| Formula | Space group | System | Method | Remark | Result |
|---|---|---|---|---|---|
| amorphous indium gallium zinc oxide with an atomic ratio of In:Ga:Zn = 5:1:6 | - | In atom (bonded to 4 O; to 5 O without the defect; 2.45 Å from the defect) at an O vacancy (charge 0; the missing O was bonded to 2 In and 2 Zn; nearest metals Zn at 2.1 Å, In at 2.3 Å, Zn at 2.3 Å, In at 2.5 Å and Zn at 2.9 Å) | HSE06 on r2SCAN geometries | such values missed their lab check, which had only other elements; a learned potential made the glass; it may ionize in a larger cell | quadrupole coupling C_Q of ¹¹⁵In 386 MHz |
| aqueous cleavage of the Al-O bond of [Al(OH)3-OSi(OH)3]⁻ (a cluster model of a silicate of Al) by HF with H3O⁺ | - | 1 M pre-complexed etchant, +3 explicit H2O, new metal-ligand bond forms first | ωB97M-V/SMD//B3LYP-D4 | this method missed its lab check; includes the metal's uptake of water; the metal may hold too few waters; forms with a further bridge, which can be much lower, were left out | Gibbs energy of the reactant complex relative to the separated reactants (25 °C) -45.1 kJ/mol; Gibbs energy of the first transition state relative to the separated reactants (Al-F forms, 25 °C) -12.7 kJ/mol; Gibbs energy of the first intermediate relative to the separated reactants (with the bond whole and a new group other than water on the metal, 25 °C) -78.6 kJ/mol; Gibbs energy of the second intermediate relative to the separated reactants (with the bond whole and a new group other than water on the metal, 25 °C) -51.4 kJ/mol; Gibbs energy of the third transition state relative to the separated reactants (Al-O breaks, 25 °C) -38.1 kJ/mol; Gibbs energy of the product complex relative to the separated reactants (25 °C) -61.3 kJ/mol |
| B–La pair (neutral atoms, isolated) | - | lowest electronic state found, classical scattering, repulsive part of the potential, vs. center-of-mass energy | scalar-relativistic MP2 | not checked against measurements; less sure, as one determinant describes the pair poorly | momentum-transfer cross section (at 1000 eV) 0.728 Å²; momentum-transfer cross section (at 3000 eV) 0.309 Å² |
| second transition state in the aqueous cleavage of the Si-F bond of Si(OH)F2-F by water (helped by HF) | - | 3 further explicit waters, etchant at 1 mol/L, associative path; at this point: H transfer | ωB97M-V/SMD//B3LYP-D4 | - | Si-F Wiberg bond order (bond to the leaving group) 0.52; intrinsic atomic orbital charge on the central Si 2.04 e; intrinsic atomic orbital charge on the leaving F -0.64 e |
| the reaction Al(dmap)Cl* → AlCl* + dmap* on Al/Ni-terminated NiAl(110) | - | dmap: 1-dimethylamino-2-propoxide | r2SCAN+rVV10//rev-vdW-DF2 | this method puts whole depositions too far uphill | reaction energy (each species adsorbed separately) 1.08 eV |
| baddeleyite-type HfO2 | - | defect pair of substitutional yttrium on the hafnium site and a vacant oxygen site, charge 0, spin 1/2, on the O site with 3 Hf at a mean 2.08 Å, about C1 symmetry, nucleus: Y with 6 O at 2.14 to 2.29 Å, part of the defect, 4.03 Å from the atom with the most spin | r2SCAN on HSE06 geometries | - | net spin on the atom (in its Voronoi cell) 0.159 electrons |
| C substituting for In in free-standing monolayer InSe | - | - | DFT-HSE06 | such values missed their lab check | transition level above valence band (+1/0) 1.23 eV; transition level below conduction band (+1/0) 1.04 eV; transition level relative to the vacuum level (+1/0) -5.21 eV; transition level above valence band (0/-1) 1.98 eV; transition level below conduction band (0/-1) 0.28 eV; transition level relative to the vacuum level (0/-1) -4.45 eV |
| AlH(N(CH3)3) adsorbed on Ir(111) | - | - | RPBE//rev-vdW-DF2 | the same calculation in rev-vdW-DF2 missed its lab check; a bond is so stretched that an adsorbate may be little more than its pieces | formation energy (against Al(s), CH4(g), NH3(g) and H2(g)) 0.65 eV |
| MgO(111) pre-hydroxylated to 13.1 bridging OH/nm², with 9.8 OH/nm² subsequently displaced by Cl | - | reaction OH(surface) + 1/2 Cl2(g) → Cl(surface) + 1/2 O2(g) + 1/2 H2(g), 0.92 nm² surface cell | r2SCAN+rVV10 | not checked against measurements; a rebuilt layer, which a real surface needn't reach; this coverage is unstable against its neighbours, or a lower structure was missed | mean reaction energy (from zero up to this coverage) 1.93 eV |
| gaseous Pt(CO)2 | - | name: dicarbonylplatinum | ωB97M-V//ωB97X-D3(BJ) | - | Pt 5d share of the orbital emptied by vertical ionization 53 %; Pt 6s share of the orbital emptied by vertical ionization 40 %; C 2p share of the orbital emptied by vertical ionization 4 %; root-mean-square radius of the orbital emptied by vertical ionization 1.4 Å |
| Pb1 S1 | Fm-3m, no. 225 | slip by 1/2[1-10] on (111) | DFT-r2SCAN | not checked against measurements; the crystal is soft or unstable, so it depends on the cell's height | unstable stacking fault energy (also relaxed sideways) 324 mJ/m²; fraction of the slip at the energy's maximum (also relaxed sideways) 0.38 |
| regular aluminum-oxygen bond near the interface of amorphous Al2O3 on amorphous In3GaZn2O8 | - | 2.8 Å into the amorphous Al2O3 from interface 2, total charge 0, reaction: Al-O + H2O → Al-OH + H-O | RPBE + transition-state theory with a kT/h prefactor | one path at one site in one model; the bonds that change differ from those named; may include a change elsewhere in the stack; not checked against measurements | log10 of the zero-point-corrected forward rate per second (at 125 °C) 5.7; log10 of the zero-point-corrected forward rate per second (at 400 °C) 8.8 |
| Al1 Ti1 | P4/mmm, no. 123 | randomly placed Ti atoms on Al sites, c = 11.8/100 per lattice site, or 24% relative to Al sites only | DFT-PBEsol | - | root-mean-square displacement of the atoms from their lattice sites 0.05 Å; largest principal strain against the perfect crystal at equal volume (in any cell, uncertain by up to 2 points) 2.6 % |
| 180° domain wall on the (11-20) plane in wurtzite MgS | - | armchair IDB | r2SCAN+rVV10 | - | mean bond length of Mg (inside a domain) 2.445 Å; mean bond length of Mg (at the wall) 2.444 Å; mean bond length of Mg (at the moving wall's transition state) 2.437 Å |
| solid Ti(C5Me5)(C7H15N2)(Me)2 (C7H15N2 has SMILES CCN=C[N-]C(C)(C)C) | - | hypothetical P21/c molecular crystal with the packing of its Zr counterpart, primitive cell with Z = 4, disorder represented by an ordered model | r2SCAN-D4//rev-vdW-DF2 | the same calculation in rev-vdW-DF2 missed its lab check on differences between like compounds | static sublimation energy (no vibrations) 111.1 kJ/mol; sublimation enthalpy at 298 K (estimated as the static energy minus 2RT) 106.2 kJ/mol; D4 dispersion part of the static sublimation energy 77.3 kJ/mol |
| reaction NiCp(NO)* + H* → Ni(NO)* + CpH* on Ni-terminated δ-Ni2Si(100) (axes b < a < c) | - | - | rev-vdW-DF2 | this method puts whole depositions too far uphill | reaction energy (each species adsorbed separately) -0.12 eV |
| single W atom adsorbed on a suspended h-BN monolayer | - | - | rev-vdW-DF2 | not checked against measurements | binding energy of the free neutral atom to the sheet (positive if bound) 0.36 eV |
| an extra Cl atom in amorphous WN | - | in one cell, at the highest saddle of the easiest endless path, with nearby atoms W 2.18, N 2.28, W 2.41, W 2.68 Å away, without zero-point energy | RPBE on rescaled r2SCAN geometries | not checked against measurements; for H in metallic glasses such barriers are mostly above the measured ones; a learned potential made the glass | activation energy of permeation (per atom, from Cl2 gas) 5.07 eV |
| the aqueous cleavage of the Ga-O bond of GaF2(H2O)-OGa(OH)2(H2O) (a cluster model of Ga2O3) by HCl | - | 3 further explicit waters, etchant at 1 mol/L, its parts already together, a path on which the metal first binds the new group | r2SCAN-D4/SMD//B3LYP-D4 | this method missed its lab check; the change with temperature is unreliable; the metal has fewer neighbors than in many solids, so may react far more easily than its film; the metal may hold too few waters; ωB97M-V's barriers on metals are below measured ones; forms with a further bridge, which can be much lower, were left out | log10 of the Eyring rate per bond in s⁻¹ (80 °C, 1 mol/L of preassociated etchant) 7.2 |
| Ti monovacancy on the Si termination of C54-type TiSi2(111) | - | ideal cut, with a the shortest axis and c the longest | PBEsol + transition-state theory with r2SCAN vibrations | the same calculation in r2SCAN missed its lab check on pure metals' adatoms; a lower path may exist; another, rearranged cut of this plane is lower | log10 of the defect's own diffusion coefficient in cm²/s at 300 °C (across [-110]) -27.6; log10 of the surface mass-transport diffusivity δD in cm³/s at 100 °C (across [-110], stoichiometric crystal) -63.5; log10 of the surface mass-transport diffusivity δD in cm³/s at 300 °C (across [-110], stoichiometric crystal) -44.3; log10 of the surface mass-transport diffusivity δD in cm³/s at 400 °C (across [-110], stoichiometric crystal) -39.0 |
| gaseous Ti(C5Me5) | - | name: (pentamethylcyclopentadienyl)titanium | B2GP-PLYP-D3(BJ)//ωB97X-D3(BJ) | not checked against measurements; a ground state's spin is unsure; spin-contaminated | vertical electron affinity 0.35 eV |
| α-Al2O3(0001) slab with a fluorinated surface holding 10.2 F per nm² | - | reaction Al* + 3 F* + NH3(g) → Al vacancy + AlF3(NH3)(g) at a top Al atom (originally bonded to 3 F and 3 O), surface: rebuilt, cell area: 1.37 nm² | HSE06-D3(BJ)//r2SCAN+rVV10 | not checked against measurements; the starting site has a lower form; the surface has many rebuilt forms, and lower ones may exist | overall reaction energy per atom removed 2.72 eV |
| isolated W atom on defective free-standing ML 1T-PtSe2 (one V_Se, upper Se sublayer) | - | - | HSE06+rVV10 on r2SCAN+rVV10 geometries | the same calculation in r2SCAN+rVV10 missed its lab check; may not be converged | energy relative to the free atom (at the transition state for passing through) -2.35 eV |
| gaseous SiF4(NHMe2) | - | name: (dimethylamine)tetrafluorosilicon | ωB97X-D3(BJ) | - | Hirshfeld charge on the Si atom 0.54 e; least positive Hirshfeld charge on one F atom -0.24 e; most positive Hirshfeld charge on one F atom -0.20 e; Hirshfeld charge on the dimethylamine ligand 0.31 e |
| N-substituted 3C-SiC (F-43m) at a doping level of 1.8×10²¹ atoms/cm³ (3.7% of Si lattice positions) | - | neutral dopants in a periodic supercell, lattice constants fixed at the undoped r2SCAN values, 3m site symmetry, without SOC | DFT-r2SCAN | not checked against measurements; the valence band edge is ill-defined | calculated mean energy of the majority-spin impurity band in the gap (above the valence band edge) 1.01 eV; calculated bottom of the majority-spin impurity band in the gap (above the valence band edge) 0.60 eV; calculated top of the majority-spin impurity band in the gap (above the valence band edge) 1.33 eV; filling of the majority-spin impurity band in the gap 100 %; share on N of the majority-spin impurity band in the gap 36 %; share on N's neighbors of the majority-spin impurity band in the gap 33 % |
| amorphous InGaZnO4 generated with a cooling rate of 3 K/ps | - | O atom (bonded to 2 In and 1 Ga; to 2 In, 1 Ga and 1 Zn without the defect; 2.88 Å from the defect) at an O vacancy holding two H (charge +2; as one H on metal and a hydroxyl; the missing O was bonded to 2 In and 1 Ga; nearest metals Ga at 1.9 Å, In at 2.0 Å, In at 2.3 Å, Ga at 3.3 Å and Zn at 3.6 Å) | DFT-r2SCAN | such values missed their lab check; a learned potential made the glass | quadrupole coupling C_Q of ¹⁷O 3.60 MHz; field-gradient asymmetry η 0.87 |
| clean Ru(0001) | - | reaction [C4H4S]* + Ru(tmm)(CO)3 → [C4H4S]Ru(tmm)(CO)2* + CO (Ru(tmm)(CO)3 = tricarbonyl(trimethylenemethane)ruthenium) at a full inhibitor layer of thiophene (bound by thiophene → C4H4S*; 2.5 per nm²), 1.57 nm² supercell | rev-vdW-DF2//r2SCAN+rVV10 | not checked against measurements; the separated products may be too high | reaction energy (from the separated reactants to the separated products) 0.60 eV |
| an isolated pair of neutral Se and Xe atoms | - | lowest electronic state found, relative to the separate atoms | scalar-relativistic ωB97M-V | not checked against measurements | interaction energy (3.5 Å apart) -0.010 eV |
| amorphous indium gallium zinc oxide with an atomic ratio of In:Ga:Zn = 3:1:2 | - | O atom (bonded to 2 In and 1 Zn; to 3 In and 1 Zn without the defect; 2.69 Å from the defect) at an O vacancy (charge +2; the missing O was bonded to 1 In, 1 Ga and 2 Zn; nearest metals Ga at 1.9 Å, In at 2.4 Å, Zn at 2.4 Å, Zn at 2.9 Å and Zn at 3.0 Å) | DFT-r2SCAN | such values missed their lab check; a learned potential made the glass; includes a lasting rearrangement of the glass | quadrupole coupling C_Q of ¹⁷O -4.01 MHz; field-gradient asymmetry η 0.79 |
| gaseous SnEt3⁺ | - | singlet, cation of: triethyltin | ωB97X-D3(BJ) | - | zero-point energy 5.329 eV |
| amorphous Si2N2O surface with 1.7 NH2/nm², 3.4 OH/nm² and 3.4 NH/nm² | - | etch step (*NH)2(*O)Si(OH) + H2O(g) → (*NH)(*O)Si(OH)2 + *NH2 (H2O breaking the Si-N back bond), attack on the 1.73 Å bond of the Si with pre-reaction bonds to O (1.62, 1.66 Å) and N (1.70, 1.73 Å), in a cell of 1.18 nm² | transition-state theory on r2SCAN+rVV10 | this method missed its lab check on barriers; its edge-sharing tetrahedra may be unusually reactive; one patch of a glass that a learned potential made; one site of one small amorphous model; the surface is metastable, as it has a lower form | log10 of the rate of crossing the barrier in s⁻¹ (from the gas at 1 Torr, per free site, 250 °C) -5.8; log10 of the rate of crossing the barrier in s⁻¹ (from the gas at 1 Torr, per free site, 600 °C) -2.9; log10 of the rate constant of crossing the barrier in s⁻¹ (from the adsorbed state, 25 °C) -12.0; log10 of the rate constant of crossing the barrier in s⁻¹ (from the adsorbed state, 250 °C) -1.8; log10 of the rate constant of crossing the barrier in s⁻¹ (from the adsorbed state, 600 °C) 3.6 |
| lone antimony atom on a free-standing one-layer InSe membrane with one missing Se atom in the top face | - | adsorption minimum, atom coming from beneath the sheet | r2SCAN+rVV10 | this method missed its lab check | height above the sheet's mid-plane -3.99 Å |